First-principles data

| formula | system | functional | remark | result |
|---|---|---|---|---|
| amorphous In-Ga-Zn-O (In:Ga:Zn = 1:1:2) | Ga atom (bonded to 4 O; 3.97 Å from the defect) at an O vacancy (charge +2; the missing O was bonded to 2 In and 2 Zn; nearest metals Zn at 1.7 Å, In at 2.6 Å, Ga at 3.0 Å, Zn at 3.1 Å and Zn at 3.2 Å) | HSE06 on r2SCAN geometries | such values missed their lab check; a learned potential made the glass; includes a lasting rearrangement of the glass; the sign means little, as η is near 1 | ⁷¹Ga NMR quadrupolar coupling parameter C_Q 10.7 MHz |
| amorphous In-Ga-Zn oxide (In:Ga:Zn = 1:2:1) | Ga atom (with a share of the trapped electrons; neighbours O at 1.90, 1.99, 2.00 and 2.20 Å; nearest metal Zn at 2.45 Å; 2.6 Å from the defect) at interstitial H (charge -1; as a hydroxyl; nearest metals Ga at 2.5 Å, Ga at 2.6 Å, Ga at 2.6 Å, Ga at 2.6 Å and In at 2.6 Å) | r²SCAN | such values missed their lab check; a learned potential made the glass; metals trap two of the electrons, and in HSE06 such forms are almost never as stable as charge +1 | ⁷¹Ga NMR quadrupolar coupling parameter C_Q -22.0 MHz; asymmetry η_Q of the quadrupole coupling tensor 0.30 |
| a-InGaZnO4 model prepared by cooling at 3 K/ps | Ga atom (bonded to 5 O; 3.82 Å from the defect) at interstitial H (charge +1; as a hydroxyl; nearest metals Ga at 2.3 Å, Zn at 2.4 Å, Zn at 2.5 Å, Ga at 2.6 Å and Zn at 3.2 Å) | HSE06 on r2SCAN geometries | such values missed their lab check; a learned potential made the glass | ⁷¹Ga NMR quadrupolar coupling parameter C_Q -7.0 MHz |
| amorphous Ga-Zn mixed oxide with a molar Ga-to-Zn ratio of 1:5 | Ga atom (neighbours O at 1.78, 1.81 and 1.89 Å; H at 1.66 Å; nearest metal Zn at 2.82 Å; 1.66 Å from the defect) at an O vacancy holding two H (charge 0; as two H on metals; the missing O was bonded to 2 Ga and 1 Zn; nearest metals Ga at 1.7 Å, Zn at 1.9 Å, Ga at 2.9 Å, Zn at 3.4 Å and Zn at 3.6 Å) | r²SCAN | such values missed their lab check; a learned potential made the glass; includes a lasting rearrangement of the glass | ⁷¹Ga NMR quadrupolar coupling parameter C_Q -22.3 MHz; asymmetry η_Q of the quadrupole coupling tensor 0.69 |
| Ga2O3 with an amorphous structure | Ga atom (bonded to 5 O; 3.50 Å from the defect) at interstitial H (charge +1; as a hydroxyl; nearest metals Ga at 2.5 Å, Ga at 2.7 Å, Ga at 2.8 Å, Ga at 2.8 Å and Ga at 2.8 Å) | r²SCAN | such values missed their lab check; a learned potential made the glass | ⁷¹Ga NMR quadrupolar coupling parameter C_Q 16.0 MHz; asymmetry η_Q of the quadrupole coupling tensor 0.51 |
| amorphous In-Ga mixed oxide with a molar In-to-Ga ratio of 2:1 | Ga atom (bonded to 5 O at 1.93 to 2.00 Å), melt-quench model no. 2, without defects | HSE06 on r2SCAN geometries | such values missed their lab check; a learned potential made the glass | ⁷¹Ga NMR quadrupolar coupling parameter C_Q 15.8 MHz |
| amorphous In-Ga-Zn-O (In:Ga:Zn = 1:3:6) | Ga atom (bonded to 4 O; 2.45 Å from the defect) at interstitial H (charge -1; as a hydroxyl; nearest metals Zn at 2.3 Å, Zn at 2.4 Å, Ga at 2.4 Å, Zn at 2.7 Å and Zn at 2.9 Å) | LAK on r2SCAN geometries | such values missed their lab check; a learned potential made the glass; metals trap two of the electrons, and in HSE06 such forms are almost never as stable as charge +1; the sign means little, as η is near 1 | ⁷¹Ga NMR quadrupolar coupling parameter C_Q -12.9 MHz |
| amorphous Ga-Zn oxide (Ga:Zn = 2:1) | Ga atom (bonded to 4 O at 1.82 to 1.86 Å), defect-free, quenched sample 2 | r2SCAN with semicore states | such values missed their lab check; a learned potential made the glass | ⁷¹Ga NMR quadrupolar coupling parameter C_Q 8.2 MHz |